DFT results

amorphous HfO2 with 6.7 OH/nm², reaction O-H* + HfCl4 → O-HfCl3* + HCl at a full inhibitor layer of hexafluoroacetylacetone (enol) (bound by Hhfac + OH* → C5HO2F6* + H2O; 2.5 per nm²), A = 1.19 nm² per cell
functional: rev-vdW-DF2//r2SCAN+rVV10
remark: not checked against measurements; one patch of a glass that a learned potential made; other bonds change too
overall energy change of reaction from isolated reactants to isolated products: -0.19 eV

bare TiN(100), reaction RuCpEt(CO)2 → Ru(C5H5)(CO)2* + Et* (RuCpEt(CO)2 = dicarbonyl(cyclopentadienyl)(ethyl)ruthenium) at a full inhibitor layer of butanethiol (bound by BuSH → C4H9S* + ½ H2; 5.6 per nm²), 1.78 nm² cell
functional: rev-vdW-DF2//r2SCAN+rVV10
remark: not checked against measurements; from a constrained structure, not a true saddle; its electronic state is in doubt; the reference layer relaxed to a lower form
Ea from the adsorbed state: 5.78 eV

amorphous SiO2 with 4.1 OH per nm², reaction OH* + Si(nBu)(OH)3 → C4H11O3Si* + H2O (Si(nBu)(OH)3 = butyltrihydroxysilane), 1.45 nm² cell, gas at 10 Pa
functional: transition-state theory on rev-vdW-DF2//r2SCAN+rVV10
remark: this method missed its lab check on sticking probabilities; a higher saddle may lie on the way; one patch of a glass that a learned potential made; the adsorbed and transition states count from slightly different forms of the surface; the reference surface relaxed to a lower form; the slab has a lower form
log10 of the net rate per site in s⁻¹ at 150 °C, ignoring competing reactions: -3.7
log10 of the net rate per site in s⁻¹ at 250 °C, ignoring competing reactions: -3.9
log10 of the net rate per site in s⁻¹ at 350 °C, ignoring competing reactions: -3.9
log10 of the net rate per site in s⁻¹ at 450 °C, ignoring competing reactions: -4.0